Computed values

compound & case & theory & remark & oxygen-17 quadrupolar coupling C_Q [MHz] \\
\hline
amorphous InGaZnO$_4$ & O atom (bonded to 1 In, 1 Ga and 1 Zn at 1.84 to 2.14 Å), melt-quench model no. 5, without defects & r2SCAN with semicore states & such values missed their lab check; a learned potential made the glass & 3.73 \\